1. Y–O bond rupture upon OH⁻ attack on the Y-silicate model compound Y(OH)2(H2O)-OSi(OH)3 in aqueous media, hydrolysis in 1 M etchant with 3 extra explicit solvent waters: ωB97M-V/C-PCM//B3LYP-D4 (remark: this method missed its lab check; the metal has fewer neighbors than in many solids, so may react far more easily than its film; the metal may hold too few waters; ωB97M-V's barriers on metals are below measured ones; forms with a further bridge, which can be much lower, were left out) ΔG‡ at 25 °C (maximum rise in G from the reactants or any prior minimum) 53.0 kJ/mol, log10 of the Eyring rate constant per bond (s⁻¹) at 25 °C and 1 M etchant 3.5
2. cleavage by H3PO4 in water of the Si–N bond of a corner Si(OH)-NH unit in the silicon nitride cage cluster Si4(NH)6 with its remaining corners capped by H, 3 extra explicit H2O, [etchant] = 1 M, associative pathway: PBE0-D3(BJ)/SMD//B3LYP-D4 (remark: this method missed its lab check; ωB97M-V's Si-N barriers are far below those from measured etch rates) ΔG‡ at 25 °C (maximum rise in G from the reactants or any prior minimum) 20.3 kJ/mol, log10 of the Eyring rate constant per bond (s⁻¹) at 25 °C and 1 M etchant 9.2
3. Si–Ge bond cleavage in Si(GeH3)F2-GeH3 (a cluster model of SiGe) by HF2⁻ in aqueous solution, 3 extra explicit H2O, [etchant] = 1 M, associative pathway: PBE0-D3(BJ)/SMD//B3LYP-D4 (remark: this method missed its lab check; B3LYP-D4 and ωB97M-V disagree, so the saddle may be misplaced; ωB97M-V's barriers for Ge and SiGe are far above those from measured etch rates) ΔG‡ at 25 °C (maximum rise in G from the reactants or any prior minimum) 45.9 kJ/mol, log10 of the Eyring rate constant per bond (s⁻¹) at 25 °C and 1 M etchant 4.7
4. aqueous cleavage of the Si-Si bond of SiH-Si at a corner of a ten-atom cage cut from silicon and capped with H, as on a (111) face (a cluster model of silicon) by HF, 3 additional explicit waters, etchant concentration 1 mol/L, direct mechanism with no adduct formation, alternative to the lowest-energy path located: ωB97M-V/SMD//B3LYP-D4 (remark: this method missed its lab check) ΔG‡ at 25 °C (maximum rise in G from the reactants or any prior minimum) 131.3 kJ/mol
5. aqueous cleavage of the Zn-O bond of Zn(OH)(H2O)2-OIn(OH)2(H2O) (a cluster model of an oxide of In, Ga, Zn or Sn, such as IGZO or ITO) by HF with H3O⁺, route starting with metal binding of the new group, in 1 M pre-associated etchant with 3 extra explicit solvent waters: r2SCAN-D4/SMD//B3LYP-D4 (remark: this method missed its lab check; the metal has fewer neighbors than in many solids, so may react far more easily than its film; the metal may hold too few waters; ωB97M-V's barriers on metals are below measured ones; forms with a further bridge, which can be much lower, were left out) ΔG‡ at 25 °C (maximum rise in G from the reactants or any prior minimum) 43.5 kJ/mol, common logarithm of the transition-state theory (TST) rate per bond per second with 1 molar pre-associated etchant at 25 °C 5.2
6. the aqueous cleavage of the Si-N bond of Si(NH2)3-NH2 (a cluster model of silicon nitride) by water (helped by NH4⁺), 3 further explicit waters, etchant at 1 mol/L, associative path: ωB97M-V/C-PCM//B3LYP-D4 (remark: this method missed its lab check; ωB97M-V's Si-N barriers are far below those from measured etch rates) ΔG‡ at 25 °C (maximum rise in G from the reactants or any prior minimum) 50.5 kJ/mol, log10 of the Eyring rate constant per bond (s⁻¹) at 25 °C and 1 M etchant 3.9
7. aqueous Si–Si hydrolysis of the silicon model cluster Si(SiH3)F2–SiH3, extra explicit H2O: 3, medium: pure water, path: associative, not the lowest found: DLPNO-CCSD(T)/CBS//B3LYP-D4 plus ωB97M-V/SMD solvation (remark: this method missed its lab check) ΔG‡ at 25 °C (maximum rise in G from the reactants or any prior minimum) 95.5 kJ/mol
8. the aqueous cleavage of the Si-Br bond of SiH3-Br by water (helped by HF), 3 further explicit waters, etchant at 1 mol/L, associative path: DLPNO-CCSD(T)/CBS//B3LYP-D4 plus ωB97M-V/SMD solvation (remark: this method missed its lab check; rough, as its top isn't a saddle) Gibbs free energy barrier at 25 °C (largest rise from the reactants or any preceding minimum, including off-path minima) 34.8 kJ/mol, log10 of the Eyring rate constant per bond (s⁻¹) at 25 °C and 1 M etchant 6.7
9. Si–O bond cleavage in Si(OH)F2-OSiH3 (a cluster model of SiO2) by H2O2 in aqueous solution with the reagent's O–O bond left intact, 3 extra explicit H2O, [etchant] = 1 M, associative pathway: ωB97M-V/C-PCM//B3LYP-D4 (remark: this method missed its lab check) ΔG‡ at 25 °C (maximum rise in G from the reactants or any prior minimum) 69.8 kJ/mol, log10 of the Eyring rate constant per bond (s⁻¹) at 25 °C and 1 M etchant 0.6
10. Ge–Si bond cleavage in GeH3-SiH3 (a cluster model of SiGe) by HF2⁻ in aqueous solution, extra explicit H2O: 3, etchant: 1 mol/L, pathway: direct, no adduct: PBE0-D3(BJ)/SMD//B3LYP-D4 (remark: this method missed its lab check; ωB97M-V's barriers for Ge and SiGe are far above those from measured etch rates) ΔG‡ at 25 °C (maximum rise in G from the reactants or any prior minimum) 164.2 kJ/mol, log10 of the Eyring rate constant per bond (s⁻¹) at 25 °C and 1 M etchant -16.0
11. water-induced W–O bond scission in aqueous WO2(OH)-OWO2OH (a molecular model of WO3), hydrolytic cleavage in neat water with 3 additional explicit waters: PBE0-D3(BJ)/SMD//B3LYP-D4 (remark: this method missed its lab check; the metal has fewer neighbors than in many solids, so may react far more easily than its film; the metal may hold too few waters; ωB97M-V's barriers on metals are below measured ones; forms with a further bridge, which can be much lower, were left out) ΔG‡ at 25 °C (maximum rise in G from the reactants or any prior minimum) 34.5 kJ/mol, log10 of the pseudo-first-order Eyring rate constant per bond in s⁻¹ at 25 °C in pure water 6.8
12. Sn–O bond cleavage in Sn(OH)3-OSn(OH)3 (a cluster model of SnO2) by OH⁻ in aqueous solution, hydrolysis in 1 M etchant with 2 extra explicit solvent waters: ωB97M-V/SMD//B3LYP-D4 (remark: this method missed its lab check; the metal has fewer neighbors than in many solids, so may react far more easily than its film; the metal may hold too few waters; ωB97M-V's barriers on metals are below measured ones; forms with a further bridge, which can be much lower, were left out) ΔG‡ at 25 °C (maximum rise in G from the reactants or any prior minimum) 48.1 kJ/mol, log10 of the Eyring rate constant per bond (s⁻¹) at 25 °C and 1 M etchant 4.4